Sn<sub>2</sub>GeSiO<sub>8</sub> (space group I-4), chlorine atom occupying an oxygen lattice site (next to 1 Ge), dopant: Cl, 6.25% by GGA-PBEsol -> unit cell dimension a 4.883 angstrom, lattice parameter c 11.11 angstrom, avg. dopant–NN distance 2.391 angstrom, relative change in volume per atom 9.129 %
SnHfGe<sub>2</sub>O<sub>8</sub> (space group I-4m2) by MACE-MPA-0 (machine-learned potential) -> bulk modulus B 191 GPa
Al<sub>3</sub>Ag(11-20) slab (space group P-6m2), 4.3 Å thick film by GGA-PBEsol -> surface energy per unit area 1.1 J m-2
La<sub>2</sub>GeBr<sub>2</sub> (space group R-3m) by r2SCAN+D3(BJ) -> average volume per atom 33 Å3/atom
In<sub>2</sub>SeS (space group P-3m1), two-dimensional structure, 2 ML by vdW-DF-cx -> ionization potential (IP) 5.9 eV
Al<sub>3</sub>YN<sub>4</sub>(100) slab (space group C2/m), 4.9 Å thick film by GGA-PBEsol -> CBM depth below vacuum 3.5 eV
L10 PtCo(101) slab, 10.9 Å thick film by DFT-LDA (remark: doubtful: it includes the strain energy of another functional's geometry) -> surface energy per unit area 2.3 J m-2
CuCo<sub>2</sub> (space group P-3m1), iron atom occupying a cobalt lattice site (site 1 of 4), dopant: Fe, 12.5% by GGA-PBEsol -> density of states within about 0.4 eV of the Fermi energy 0.890 states/eV per atom, spin polarization ratio near the Fermi energy -49.86 %, total spin moment m<sub>s</sub> of the cell 13.21 Bohr magnetons, largest on-site spin moment 2.242 Bohr magnetons